Calculated properties

[r2SCAN meta-GGA] near-interfacial V_O in an amorphous Al₂O₃/SiO₂ bilayer, both layers amorphous, 1.2 Å into the amorphous Al2O3 from interface 2 (remark: one site in one model; shallow levels aren't counted; a lower structure may be missing): most stable defect charge state with the Fermi energy at the amorphous Al₂O₃ valence-band edge = 2 e, stable charge state at the CBM of amorphous Al₂O₃ = -1 e